Within r²SCAN+rVV10 on rev-vdW-DF2 geometries, an ordered monolayer of the carboxylic acid C3H6O2 (R-COOH → RCOO* + ½ H2, R = ethyl) on bare (110) surface of RuAl (3.99 molecules per nm², 1 per cell) (remark: this kind of calculation missed its lab check; r2SCAN+rVV10's magnetism here may be an artefact; such changes were mostly too negative) is found to have a Φ_coated − Φ_uncoated of -1.18 eV.